DFT results

Calculations on marcasite RuP$_2$ with GW (G0W0@PBE) (remark: doubtful: the step to a band edge, which was taken from another method's bands, may not hold here) yield a computed E$_g$ of 0.63 eV. Experimentally, it has an optical gap of 0.8 eV (300 K, direct).
With DFT (r2SCAN), we obtain for BaAl$_2$SnO$_6$ (barium aluminum tin oxide) (R32, no. 155) a computed E$_g$ of 0.83 eV.
Calculations on Pb2HfGeN4 (Cm) (+3% uniaxial strain along [100]) with HSE06@PBE yield a computed E$_g$ of 2.58 eV.
Calculations on hexagonal La$_2$O$_3$ (P-3m1, no. 164) (biaxially strained by -0.8% in the (0001) plane) with DFT-PBEsol yield a computed E$_g$ of 3.80 eV. When unstrained La2O3 (P-3m1) is measured, the band gap is 6.0 eV (approximate).